{"compound": "R32 Ni3Se2(01-12)/F-43m BAs(110)", "method": "r2SCAN+rVV10 with HSE06 band edges", "remark": "this method failed a lab check: a barrier's change between two metals on one substrate", "electron injection barrier [eV]": 1.33, "hole injection barrier [eV]": 0.425}
{"compound": "Ru/Si(001) interface", "method": "r2SCAN with HSE06 band edges", "electron injection barrier [eV]": 0.577, "hole injection barrier [eV]": 0.542, "experiment": "Ru on Si: Schottky barrier for electrons = 0.76 eV (300 K, n-type, highest reported value)"}
{"compound": "P-62m TaN(10-10)/R-3m Ba3V2O8(0001)", "method": "r2SCAN+rVV10 with HSE06 band edges", "remark": "this method failed a lab check: a barrier's change between two metals on one substrate", "electron injection barrier [eV]": 0.517, "hole injection barrier [eV]": 4.83}
{"compound": "Bi(0001) coating on TiO2-terminated cubic perovskite-structured BaTiO3(001)", "method": "r2SCAN+rVV10 with HSE06 band edges", "electron injection barrier [eV]": 0.367}
{"compound": "Fm-3m Ca(111) on Immm K2PtS2(011)", "method": "r2SCAN+rVV10 with HSE06 band edges", "remark": "this method failed a lab check: a barrier's change between two metals on one substrate", "electron injection barrier [eV]": 0.435, "hole injection barrier [eV]": 1.97}
{"compound": "Pm-3n Nb3Te(110)/C2/c Ta2O5(100)", "method": "r2SCAN+rVV10 with HSE06 band edges", "remark": "this method failed a lab check: a barrier's change between two metals on one substrate", "electron injection barrier [eV]": 0.312, "hole injection barrier [eV]": 4.37}
{"compound": "Pm-3m TiRu(100)/P6_3mc CdS(11-20)", "method": "r2SCAN+rVV10 with HSE06 band edges", "remark": "this method failed a lab check: a barrier's change between two metals on one substrate", "electron injection barrier [eV]": 0.386, "hole injection barrier [eV]": 1.81}
{"compound": "Rh(111) coating on calcite-structured CaCO3(10−14)", "method": "r2SCAN+rVV10 with HSE06 band edges", "electron injection barrier [eV]": 3.92}
{"compound": "P4/mmm NbRu(111)/P31c Si3N4(10-10)", "method": "r2SCAN+rVV10 with HSE06 band edges", "remark": "this method failed a lab check: a barrier's change between two metals on one substrate", "electron injection barrier [eV]": 3.63, "hole injection barrier [eV]": 2.52}
{"compound": "Fm-3m Pt(100) on C2/m AlNbO4(001)", "method": "r2SCAN+rVV10 with HSE06 band edges", "remark": "this method failed a lab check: a barrier's change between two metals on one substrate", "electron injection barrier [eV]": 1.12, "hole injection barrier [eV]": 3.99}
{"compound": "1L MoS2 in contact with TaN(100)", "method": "r2SCAN+rVV10 with HSE06 band edges", "remark": "this method failed a lab check: a barrier's change between two contacts, against spectra", "electron injection barrier [eV]": 0.364, "hole injection barrier [eV]": 1.71}
{"compound": "Fm-3m Cu(110)/F-43m YNiBi(110)", "method": "r2SCAN+rVV10 with HSE06 band edges", "remark": "this method failed a lab check: a barrier's change between two metals on one substrate", "electron injection barrier [eV]": 0.264, "hole injection barrier [eV]": -0.0452}